Computed values

| Crystal | System | Functional | Remark | Relative energy of the transition state (zero: separated neutral site and H₂O gas molecule) [eV] |
|---|---|---|---|---|
| O vacancy near the HfO₂/SiO₂/Si₀.₇₅Ge₀.₂₅(001) interface (Si₀.₇₅Ge₀.₂₅ strained to Si) | 2.6 Å into the amorphous SiO2 from interface 1, the upper (001) face of Si0.75Ge0.25 against SiO2, total charge 0, reaction: among the atoms of Si-Si + H2O, a step that breaks Si-H and O-H and forms Si-H and O-H | RPBE | one path at one site in one model; a more direct path may be much lower; not checked against measurements | 0.96 |
| intact Hf–O bond close to the HfO₂/Si(001) interface | 1.7 Å into the amorphous HfO2 from interface 1, the upper (001) face of Si against HfO2, total charge 0, reaction: among the atoms of Hf-O + H2O, a step that breaks Si-O, Hf-O and O-H and forms Si-O, Si-O and O-H | r2SCAN | one path at one site in one model; a more direct path may be much lower; more than one step, with one saddle converged; not checked against measurements | 1.73 |